With r2SCAN, we obtain for BaPt intermetallic in Cmcm a NN Pt–Pt separation of 2.86 Å and a first-neighbor distance r(Ba–Pt) of 3.29 Å.